Calculated properties

r2SCAN meta-GGA gives CrCuSe4 (space group P21/c) an orbital-resolved DOS at EF for Cu 3d (eV⁻¹ per Cu atom) of 0.15, an orbital-resolved DOS at EF for Cr 3d (eV⁻¹ per Cr atom) of 0.42 and an orbital-resolved DOS at EF for Se 4p (eV⁻¹ per Se atom) of 0.21.